KLiMoN2 [P-4m2] by r2SCAN -> DOS near EF (about ±0.2 eV) 0.154 states/eV per atom
K5NBr2 [P4/mmm] by PBE (remark: doubtful) -> DOS near EF (about ±0.2 eV) 0.196 states/eV per atom
orthorhombic Ti6BC3 [Amm2, No. 38] by r2SCAN -> DOS near EF (about ±0.2 eV) 0.797 states/eV per atom
tetragonal CeFeSi [P4/nmm, No. 129] by PBE (remark: doubtful) -> DOS near EF (about ±0.2 eV) 1.254 states/eV per atom, spin polarization near the Fermi level -6.63 %